With PBEsol, we obtain for Sr₂ZrRuO₆ (I4/m, tetragonal) ((100) plane strained biaxially by -2.4%, remaining dimensions unchanged) a density of states within about 0.2 eV of the Fermi level of 0.260 states/eV per atom, a spin polarisation near the Fermi level of -92.05 % and a largest spin moment on one atom of 1.395 μB.

Calculations on YRh2Si2 (I4/mmm) (at 6 GPa) with revTPSS yield a density of states within about 0.2 eV of the Fermi level of 0.389 states/eV per atom.

With PBEsol, we obtain for TaSF2 (P4/mmm) (-1% biaxial strain in the (001) plane) a density of states within about 0.2 eV of the Fermi level of 0.423 states/eV per atom, a mean Fermi velocity of 5.383 10⁵ m/s, an energy relative to the unstrained cell of 3.938 meV/atom and a mean in-plane stress, positive in tension of -3.148 GPa.

Calculations on zinc-blende NbN (F-43m) with PBEsol yield a density of states within about 0.2 eV of the Fermi level of 0.638 states/eV per atom and a mean Fermi velocity of 3.922 10⁵ m/s.

With SCAN, we obtain for La₂FeSiO₆ (P4/mmm, tetragonal) a density of states within about 0.2 eV of the Fermi level of 0.167 states/eV per atom, a spin polarisation near the Fermi level of -54.65 % and a largest spin moment on one atom of 3.007 μB.

Calculations on Pb₂BiPS₆ (C2/m, monoclinic) (keeping the Pb₂BiSbS₆ lattice) with LDA (remark: doubtful) yield a density of states within about 0.2 eV of the Fermi level of 0.425 states/eV per atom.

With r2SCAN, we obtain for Si4Ge3C (Pm) a density of states within about 0.2 eV of the Fermi level of 0.107 states/eV per atom.

With PBE, we obtain for PdNiGeSi (Pmn2₁, orthorhombic) a density of states within about 0.2 eV of the Fermi level of 0.276 states/eV per atom.

Calculations on Ta₄Ag (I4/mmm, tetragonal) with PBEsol yield a density of states within about 0.2 eV of the Fermi level of 1.075 states/eV per atom.

With LAK, we obtain for PdCoGaAl (P4mm, tetragonal) a density of states within about 0.2 eV of the Fermi level of 0.297 states/eV per atom, a mean Fermi velocity of 7.098 10⁵ m/s, a spin polarisation near the Fermi level of 2.02 % and a largest spin moment on one atom of 1.138 μB.

Calculations on ZrW3N4 (C2/m) with PBEsol yield a density of states within about 0.2 eV of the Fermi level of 0.487 states/eV per atom.

Calculations on NiSBr (Pmmn, orthorhombic) with rev-vdW-DF2 yield a density of states within about 0.2 eV of the Fermi level of 0.580 states/eV per atom.